binary-encounter-Bethe (BEB) theory on G0W0 levels//ωB97X-D3(BJ) predicts that gaseous WH2F4 (name: tetrafluorodihydridotungsten) (remark: not checked against measurements) has a peak total electron-impact ionization cross section of 9.73 Å² and an electron energy at the peak of the ionization cross section of 107 eV. r2SCAN on r2SCAN+rVV10 geometries predicts that a slab model of the orthorhombic Pbcn Hf₀.₅Zr₀.₅O₂ (110) surface (free-standing, 4 cation layers) (indexed with a = 5.0 Å, b = 5.7 Å, c = 5.2 Å, alternating Hf/Zr layers, coverage of 3 H₂O per 39 Å² surface cell on each side) (remark: not checked against measurements; it may have no barrier to the lower form; only metastable) has an energy relative to the bulk monoclinic (P21/c) phase and free H2O at 0 K of 15.0 meV per cation. DFT (r2SCAN) predicts that the recoil ejection of O from the surface of Si₀.₅Ge₀.₅ (100) (2×1) dimer-reconstructed surface, one H per dimer atom, with 6.5 extra O/nm² (T = 0 K, cell area A = 1.22 nm², outward recoil ⊥ surface, O bound to 2 substrate Si atoms, height −1.21 Å relative to the topmost atom) (remark: not checked against measurements) has a frozen-atom removal energy (to take neutral O far away with every atom frozen) of 9.05 eV. rev-vdW-DF2 predicts that the band of the rock of CH3 bonded to Si (mixed with the antisymmetric Si-C stretch of CH3 bonded to Si; the 2nd highest in wavenumber of 3 such; 2 modes per cell) at the reacting site after the step SiMe3* → SiMe2* + Me* (earlier: SiMe3(NMe2) dissociates at its bond to NMe2) on bare Ir(111) (1.0 nm² cell) (remark: such values missed their lab check in r2SCAN+rVV10; the product may have lower forms) has a harmonic wavenumber (intensity-weighted mean) of 724 cm-1. HSE06 on r2SCAN geometries predicts that an O atom (bonded to 3 In and 1 Zn at 1.98 to 2.37 Å) in a-In–Ga–Zn–O with cation ratio In:Ga:Zn = 4:1:1 (quenched, defect-free, sample ID 5) (remark: such values missed their lab check; a learned potential made the glass) has a quadrupole coupling C_Q of ¹⁷O of 1.56 MHz. hybrid DFT (HSE06) gives the Te_As–V_As center in cubic aluminum arsenide (lowest-energy configuration for each charge state) (remark: not checked against measurements) a lowest principal value of the elastic dipole (positive if it expands the crystal) (charge 0) of -11.9 eV, a middle principal value of the elastic dipole (positive if it expands the crystal) (charge 0) of -9.5 eV and a highest principal value of the elastic dipole (positive if it expands the crystal) (charge 0) of 2.5 eV. r2SCAN with HSE06 band edges predicts that a Ni_Ga center in cubic Ga₃AlP₄ (gallium aluminum phosphide) [P-43m] (ordered alloy, at the chemical-potential limit that minimizes the defect formation energy, μ_Ni = -0.66 eV and μ_Ga = -0.74 eV referenced to the elements) (remark: an unsure finite-size correction; not checked against measurements) has a formation energy with Fermi level at valence band top (charge -3) of 6.66 eV. DFT (r2SCAN) predicts that copper substituted for silicon at the (111) twin boundary in MnP-structured NiSi (1 solute atom per 1.14 nm²) (remark: not checked against measurements) has a segregation energy from a substitutional site in bulk NiSi (negative if bound) (most stable site) of 0.08 eV. DFT (r2SCAN) gives La on Hf's site next to interstitial Cu in monoclinic HfO2 [P21/c] (in its lowest form at each charge) (remark: the supercell may bias an open shell's anisotropy; not checked against measurements) a lowest principal value of the elastic dipole (positive if it expands the crystal) (charge +1, Fermi level at the valence band top) of 21.3 eV, a middle principal value of the elastic dipole (positive if it expands the crystal) (charge +1, Fermi level at the valence band top) of 23.9 eV and a highest principal value of the elastic dipole (positive if it expands the crystal) (charge +1, Fermi level at the valence band top) of 34.9 eV. DFT (r2SCAN) gives a regular Si-Si bond site near the interface in model 3 of the SiO₂/Si(001) stack (1.6 Å into the Si from interface 1, total charge 0, reaction: Si-Si + H2S → Si-SH + H-Si) (remark: one path at one site in one model; an end point may not be fully relaxed; the products have a lower arrangement; not checked against measurements) an energy of the final state relative to the neutral site alone and H2S in the gas of 1.82 eV. transition-state theory on HSE06-D3(BJ)//r2SCAN+rVV10 predicts that the ligand transfer O* + Hacac → O-H* + acac*, which hands acac to a top Sc atom (originally bonded to 5 O) on clean bixbyite Sc₂O₃(111) (cell area 1.67 nm²) (remark: not checked against measurements; a lower path may exist) has a log10 of the rate constant of crossing the barrier in s⁻¹ (from the adsorbed state, 150 °C) of 12.0. HSE06 on r2SCAN geometries gives interstitial Na at the Si core of the 30° Shockley partial in SiC [F-43m] (Burgers vector 1/6⟨112⟩, line along ⟨110⟩, glide plane (111), core structure: glide set, with its core atoms paired along the line, one defect per 12.3 Å of line) (remark: the same calculation in r2SCAN missed its lab check in Si) a binding energy to the dislocation (positive if they attract, Fermi level 0.77 eV above the valence band) of 3.91 eV and a binding energy to the dislocation (positive if they attract, Fermi level 2.23 eV above the valence band) of 3.91 eV. LAK on r2SCAN geometries predicts that an O atom (bonded to 1 In, 1 Ga and 1 Zn; 3.30 Å from the defect) at an O vacancy (charge +2; the missing O was bonded to 1 Ga and 3 Zn; nearest metals Zn at 2.3 Å, Zn at 2.4 Å, Zn at 2.6 Å, Ga at 3.0 Å and Zn at 3.4 Å) in a-In–Ga–Zn–O with cation ratio In:Ga:Zn = 2:1:3 (remark: such values missed their lab check; a learned potential made the glass) has a quadrupole coupling C_Q of ¹⁷O of 5.26 MHz. r2SCAN on HSE06 geometries gives the P_N–Nᵢ center in wurtzite gallium nitride [P6₃mc] (charge 0, spin 1/2, about Cs symmetry, nucleus: Ga with 3 N at 1.92 to 1.97 Å and 1 P at 2.18 Å, 2.18 Å from the atom with the most spin) (remark: the isotropic part lacks core polarization; in a test radical the isotropic part was over 25% off the all-electron value) an isotropic ⁶⁹Ga hyperfine coupling a of -59.8 MHz and an axial ⁶⁹Ga hyperfine coupling b (A∥ = a + 2b) of -5.27 MHz. r2SCAN+rVV10 predicts that the band of the symmetric Si-O stretch of O bonded to two Si (mixed with the symmetric Si-O stretch of O bonded to C and Si; skeletal bend at Si bonded to four O; one mode per cell) at the reacting site after the step O-H* + Si(nPr)(OMe)3 → O-Si(OMe)3* + C3H8 on α-cristobalite SiO2(101) with 4.9 single silanols per nm² (1.6 nm² cell) (remark: not checked against measurements; the product may have lower forms) has an infrared intensity (per cell, field normal to the surface) of 4.5 km/mol. RPBE ΔSCF on r2SCAN+rVV10 geometries gives an I atom (bonded to Ti, and to Ti of the surface; one of 4 alike) of intact adsorbed TiI4 on clean C54-TiSi₂(001) (adsorbed at a surface density of 0.64 × 10¹⁴ per cm²) (remark: not checked against measurements; the thin slab distorts; the surface is metastable, as it has a lower form; partly dissociated, with a bond stretched by over 18%) a core-level I 3d5/2 binding-energy shift (relative to I bonded to Ti in gaseous titanium tetraiodide, after adding the adsorbate-free surface's work function) of -2.79 eV. HSE06 on r2SCAN geometries predicts that a Zn atom (bonded to 4 O; 3.10 Å from the defect) at an O vacancy holding two H (charge +2; as one H on metal and a hydroxyl; the missing O was bonded to 2 In, 1 Ga and 1 Zn; nearest metals Zn at 2.0 Å, In at 2.2 Å, In at 2.3 Å, Ga at 2.5 Å and In at 3.4 Å) in a-In–Ga–Zn–O with cation ratio In:Ga:Zn = 1:2:1 (remark: such values missed their lab check; a learned potential made the glass) has a quadrupole coupling C_Q of ⁶⁷Zn of 33.2 MHz. r2SCAN on HSE06 geometries predicts that the N_O–S_O center in beta-gallium(III) oxide [C2/m] (charge 0, spin 1/2, on the O site with 3 Ga at a mean 1.91 Å and the O site with 3 Ga at a mean 1.87 Å, about C1 symmetry, nucleus: Ga with 2 O at 1.82 to 1.84 Å, 1 N at 1.86 Å and 1 S at 2.19 Å, 1.86 Å from the atom with the most spin) (remark: this charge is never the stable one) has a quadrupole coupling eQVzz/h of ⁶⁹Ga of -21.4 MHz and a net spin on the atom (in its Voronoi cell) of -0.005 electrons. B2GP-PLYP-D3(BJ)//ωB97X-D3(BJ) predicts that the gas-phase ion-pair formation e⁻ + Nb(O)Et3 → Nb(O)Et2⁺ + C2H5⁻ + e⁻ (remark: not checked against measurements) has a thermochemical threshold energy at 0 K of 9.40 eV. r2SCAN+rVV10 gives HfO₂ (polar orthorhombic Pca2₁) doped with Y on 12.5% of the cation sublattice and charge-balanced by vacancies on 3.12% of O sites ((111) film, -2% epitaxial strain, one Hf₂₈Y₄O₆₂ SQS supercell) (remark: not checked against measurements) a lattice constant a of 5.195 Å, a lattice constant b of 5.032 Å and a lattice constant c of 5.093 Å. HSE06 on r2SCAN+rVV10 geometries predicts that an unsupported 6-cation-layer (100) slab cleaved from ferroelectric o-ZrO₂ (Pca21) (bulk P along [001], NH₃ surface density of 2 per 26 Å² on each of the two faces) (remark: not checked against measurements; the bare film is only metastable) has an energy change from the bare film (per NH3 taken up, negative if favorable) of -0.653 eV. PBE0-D3(BJ)//ωB97X-D3(BJ) predicts that the reactant complex of the gas-phase ligand exchange CoCl2 + Si2H6 → CoHCl + SiH3SiH2Cl (quartet) (remark: not checked against measurements) has an enthalpy at 298 K relative to the separated reactants of -44.0 kJ/mol. HSE06 on r2SCAN geometries predicts that substitutional C on the B site at a perfect screw dislocation in cubic boron nitride [F-43m] (b = 1/2⟨110⟩, line direction ⟨110⟩, lowest-energy core structure found, one defect per 10.2 Å of line) (remark: the same calculation in r2SCAN missed its lab check in Si) has a binding energy to the dislocation (positive if they attract, Fermi level at mid-gap, charge -1 at the core and +1 in the bulk) of 1.04 eV, a binding energy to the dislocation (positive if they attract, charge +1) of 0.87 eV and a binding energy to the dislocation (positive if they attract, charge -1) of 5.54 eV. B3LYP-D4/C-PCM gives the second intermediate in the aqueous cleavage of the Si-Sb bond of Si(OH)3-SbH2 (a cluster model of antimony-doped silicon) by water (3 further explicit waters, in pure water, associative path; at this point: with the bond broken and a new group on the center) a Si-Sb distance (bond to the leaving group) of 4.246 Å.